{"formula": "NiIr", "sg": "R-3m", "xc": "DFT-r2SCAN", "remark": "the crystal is unstable", "exothermicity of reaction with solid S [eV per S atom]": 1.14}